Computed values

formula  space group  system  expt.  theory  remark  mean electron mass [electron masses]
cubic barium titanium oxide  -  (001) biaxial strain, ε = -1.5%  BaTiO3 (P4mm): electron mass = 6.5 m_e (n-type)  r²SCAN  -  0.61
Sc2InAlO6  R3, No. 146  (0001) biaxial strain, ε = -2%  -  LDA  -  0.47
Ga2Al3As5  R3m, No. 160  -  -  GGA-PBEsol  -  0.07
HfZrSe4  -  2D sheet, uniaxially strained in-plane by +2.4%, normal to a shortest lattice vector  -  GGA-PBE  doubtful  0.31
Mg2SnSe3  P-3m1, No. 164  -  -  GGA-PBE  -  0.26
WMoSSe3  P3m1, No. 156  (0001) biaxial strain, ε = +3%  -  TASK  doubtful: the gap is so narrow that the bands may be inverted  0.63
Mg5S4Te  I-4m2, No. 119  -  -  GGA-PBE  -  0.26
Ba3ZrTi2O9  Cmm2, No. 35  +1.6% (100) biaxial strain, out-of-plane dimension fixed  -  r²SCAN  -  0.72
Ta3NbO10  Cm, No. 8  (100) biaxial strain, ε = -1.5%  -  RPBE  -  0.77
Hf2Zr3O10  I4/mmm  -  -  r²SCAN  -  0.97
GaAl2As3  P3m1, No. 156  -  -  WC  -  0.06
Pb2HfTiO6  Fm-3m, No. 225  -  -  rSCAN  -  0.84
Si2As3PO14  P1, No. 1  (001) biaxial strain, ε = -1%  -  GGA-PBEsol  -  0.51
HfTiO4  Cm  +2% biaxial strain in the (010) plane  -  r²SCAN  doubtful  5.39
Al5Sb4As  I-4  -  -  r²SCAN  doubtful  0.35
GeSi2N4  Pm  -3% uniaxial strain along [001]  -  GGA-PBE  -  0.40